| crystal | symmetry | system | theory | result |
|---|---|---|---|---|
| O₃₂SiSn₂TcZr₁₂ | P1 | - | r²SCAN | cell volume per atom 12 Å^3/atom |
| CdCrN₄OZn₃ | P1 | - | r2SCAN+rVV10 | magnetic moment per atom 0.0 Bohr magnetons per atom |
| C₃HB₂N₂ | P3̄m1 | - | r2SCAN+rVV10 | density 2.42 g/cm³; energy above the convex hull of competing phases 30 meV per atom; cohesive energy of the solid 6.67 eV/atom |
| AgAlGeS4 | I-4 | - | HSE06 | calculated electronic band gap 3.1 eV |
| Sr2(AsO4)Cl | Pbcm | - | r²SCAN | formation energy per atom -2.6 eV/atom |
| 3C-CGe | - | - | r²SCAN | shear modulus 161 GPa; Young modulus 375 GPa |
| GeTi₃(010) surface | Cmcm | - | r²SCAN | E_surf 2.0 J m⁻² |
| KP₄Pa₂Zr(0001) surface | R3̄m | another termination | r²SCAN | E_surf 0.8 J m⁻² |